formula & functional & calculated electronic band gap [eV] \\
\hline
cubic double perovskite Sr₂AlTaO₆ & hybrid DFT (HSE06) & 5.23 \\